compound	space group	system	theory	remark	result
hydrogen transfer from adsorbed CH2C(CH)CH to the Si-terminated (10-11) surface of hexagonal MoSi2 to form adsorbed CHC(CH)CH	-	-	rev-vdW-DF2	this method missed its lab check; a much lower path may exist	activation barrier from the adsorbed reactant 1.00 eV
wurtzite GaN	P63mc, hexagonal	Au_Ga, charge +1, 3 unpaired electrons, no free-carrier scattering, 1e20 defects/cm³	HSE06 (partly with r²SCAN force constants) + T-matrix and Boltzmann transport	the same calculation in r2SCAN missed its lab check on dopants that give free carriers; the defect's scattering is probably a little low; leaves out scattering by the defect's spin or reorientation; from a small supercell, whose images affect the defect strongly	mean phonon-defect scattering rate from the force-constant change alone (1 THz) 0.039 ns⁻¹; mean phonon-defect scattering rate from the force-constant change alone (1.5 THz) 0.23 ns⁻¹; mean phonon-defect scattering rate from the force-constant change alone (2 THz) 0.94 ns⁻¹; mean phonon-defect scattering rate from the force-constant change alone (3 THz) 13 ns⁻¹; mean phonon-defect scattering rate from the force-constant change alone (4 THz) 97 ns⁻¹; mean phonon-defect scattering rate from the force-constant change alone (6 THz) 49 ns⁻¹
Hf0.5Zr0.5O2:Ti (12.5 cat%) in the monoclinic P21/c phase	-	stress-free, one quasi-random Hf14Zr14Ti4O64 cell	r²SCAN+rVV10	-	mean static permittivity (at fixed strain) 21.0; lowest principal static permittivity (at fixed strain) 16.3; middle principal static permittivity (at fixed strain) 22.4; highest principal static permittivity (at fixed strain) 24.3
amorphous InGaZnO4 of low density (5.53 g/cm³)	-	In atom (bonded to 5 O at 2.07 to 2.20 Å), defect-free, quenched sample 5	r²SCAN with semicore states	such values missed their lab check, which had only other elements; a learned potential made the glass	quadrupole coupling C_Q of ¹¹⁵In 189 MHz
a-Al2O3 with an OH site density of 7.2 sites/nm²	-	reaction MoO2Br2 → MoO2Br* + Br* at a full inhibitor layer of acetylacetone (enol) (bound by Hacac + OH* → C5H7O2* + H2O; 3.6 per nm²), less one molecule per cell,, 1.11 nm² cell	rev-vdW-DF2//r²SCAN+rVV10	not checked against measurements; a product has no bond to the surface, and might desorb; one patch of a glass that a learned potential made; the slab has a lower form	reaction energy (from the separated reactants to the adsorbed products) -1.05 eV
β-Si3N4(0001) with surface densities of 6.0 nm⁻² for NH2 and 6.0 nm⁻² for NH	-	band of the Mo-N stretch of NH2 bonded to Mo (one mode per cell) at the reacting site after the step N-MoF5* + NH3 → N-MoF4(NH2)* + HF (earlier: MoF6 binds at N-H and loses F as HF; one surface proton had also moved), 1.5 nm² cell	rev-vdW-DF2	such values missed their lab check in r2SCAN+rVV10; the product may have lower forms; less sure, as it couples to atoms that were held	harmonic wavenumber 669 cm-1
ZrO2 in the tetragonal P42/nmc structure with Zn replacing 3.12% of the cations, charge-balanced by vacancies on 1.56% of the O sites	-	clamped to the polar phase's (111) plane at -2% biaxial strain, in its own lowest orientation, one quasi-random Zr31ZnO63 cell	r²SCAN+rVV10	-	mean Bader charge of Zn 1.36 e; mean Bader charge of Zr 2.69 e; mean Bader charge of O -1.35 e
anatase TiO2 co-doped with 1 Al on Ti and 1 Cl on O sites per 16 formula units	-	lowest arrangement found, stress-free, space group P1	DD-PBE0 on r²SCAN+rVV10 geometries	not checked against measurements	calculated band gap 3.52 eV
amorphous SiO2 with 2.1 OSiMe3 and 2.1 OH per nm²	-	surface C atom (bonded to 3 H, and to Mo of the adsorbate; 1.0 Å below the adsorbate-free surface's top heavy atom) beside reacted MoF6 (split into CH3F5Mo (with CH3 from the slab, with no bond to the surface) and F (on Si)), coverage 0.69 per nm²	HSE06 ΔSCF on r²SCAN+rVV10 geometries	its lab check passed, but had no case like this; one small patch, and a learned potential made the glass; the surface is metastable, as it has a lower form; other products may be lower	core-level C 1s binding energy (from the vacuum level of the adsorbate-free surface, calibrated to one measured line) 289.56 eV
SiHCl3 on clean monoclinic ZrO2(-111)	-	coverage 0.75 per nm², intact	ωB97M-V//r²SCAN+rVV10	not checked against measurements; at best metastable, as a reacted form is lower in r2SCAN+rVV10	adsorption energy (negative if bound) -1.59 eV
the gas-phase dissociative ionization e⁻ + Nb(NtBu)H3 → Nb(NtBu)H2 + H⁺ + 2 e⁻	-	-	B2GP-PLYP-D3(BJ)//ωB97X-D3(BJ)	not checked against measurements	thermochemical threshold energy at 0 K 16.61 eV
m-HfO2	-	H_i, charge +1, no free-carrier scattering, 1e20 defects/cm³, averaged over directions	r²SCAN + T-matrix and Boltzmann transport	this method missed its lab check on dopants that give free carriers; the defect's scattering is probably a little low; the host's anharmonic force constants fit less well than usual	lattice thermal conductivity at 200 K 20.0 W/(m K); lattice thermal conductivity at 400 K 9.19 W/(m K); lattice thermal conductivity at 600 K 6.18 W/(m K)